SevenNet-0 (machine-learned potential) predicts that ordered Mg0.2Zn0.8S0.6Te0.4 (Cm) has a ΔEf of -0.75 eV per atom.

MS-PBEl predicts that BeCdZn2Se4 (R3m) has a ΔEf of -0.62 eV per atom.

r2SCAN gives LaGaSi (C2/m) a ΔEf of -0.63 eV per atom.

HSE06 gives ordered In0.25Al0.25Ga0.5P0.75As0.25 (Pm) (remark: doubtful: it includes the strain energy of another functional's geometry) a ΔEf of -0.50 eV per atom.

SevenNet-0 (machine-learned potential) gives Cu6GaGe (P-6m2) a ΔEf of -0.05 eV per atom.

LDA predicts that Ni2CuAl3 (P-3m1) has a ΔEf of -0.57 eV per atom.

r2SCAN+SOC predicts that Au4In2SnBi3Sb2 (I-42m) has a ΔEf of 0.00 eV per atom.

r2SCAN gives CuSbS (Pnma) a ΔEf of -0.21 eV per atom.

PET-OMat-S (machine-learned potential) predicts that ordered PtI1.25Br0.75 (P1) has a ΔEf of -0.33 eV per atom.

PBEsol predicts that NbOsP (F-43m) has a ΔEf of -0.41 eV per atom.

HSE06 gives Sr2CdO3 (Immm) a ΔEf of -2.21 eV per atom.

PET-MAD-S 1.6 (machine-learned potential) gives BeZnSi2As4 (I-4) a ΔEf of -0.28 eV per atom.

PET-OMat-S (machine-learned potential) gives FeCN2 (R-3m) a ΔEf of 0.19 eV per atom.

r2SCAN+SOC gives CuAgIn2S4 (I-4) a ΔEf of -0.62 eV per atom.

HSE06 predicts that In4NP2Bi (Pmm2) has a ΔEf of 0.04 eV per atom.

PET-OMAD-S+D3(BJ) (machine-learned potential) gives LiMgZrAu (F-43m) a ΔEf of -0.41 eV per atom.

PET-OMat-S (machine-learned potential) gives Zn2Ni3Si (R-3m) a ΔEf of -0.30 eV per atom.

PET-OMat-S (machine-learned potential) gives Zn3Al (Imm2) a ΔEf of 0.03 eV per atom.

r2SCAN gives Ga3AlN2SbP (Cm) a ΔEf of -0.18 eV per atom.

AM05 gives Rb3YBr6 (R-3) (remark: doubtful: it includes the strain energy of another functional's geometry) a ΔEf of -1.89 eV per atom.

vdW-DF3-opt2 predicts that CsGeSb (P3m1) has a ΔEf of -0.31 eV per atom.

HSE06 gives Ti3Ir2CuGaAl2 (Amm2) a ΔEf of -0.79 eV per atom.

rev-vdW-DF2 gives GaAsSiTe (P3m1) a ΔEf of -0.11 eV per atom.

PET-MAD-S 1.6 (machine-learned potential) gives InCu4Sn (F-43m) a ΔEf of 0.05 eV per atom.

PET-MAD-S 1.6 (machine-learned potential) predicts that Ba3SrAsSbBr2 (Pm) has a ΔEf of -1.90 eV per atom.

MACE-MPA-0 (machine-learned potential) gives Cu2PdZn3 (P4/mmm) a ΔEf of -0.24 eV per atom.

HSE06 gives FrLaO2 (P63/mmc) a ΔEf of -2.54 eV per atom.

r2SCAN predicts that HfPt4 (I4/m) has a ΔEf of -0.79 eV per atom.

r2SCAN+D3(BJ)-ATM predicts that CsLiZnF6 (P312) has a ΔEf of -2.17 eV per atom.

SOGGA gives MgSc2Zr (P4/mmm) a ΔEf of -0.04 eV per atom.

PBEsol predicts that CrRu2 (I4/mmm) has a ΔEf of 0.14 eV per atom.

WC gives La2PtO2 (I4/mmm) a ΔEf of -2.63 eV per atom.